DFT results

## BiSb₃S₆ (P2₁/m), Sb-site Zn (site 1 of 3), 1 in 12
r2SCAN results
substitutional energy: -0.12 eV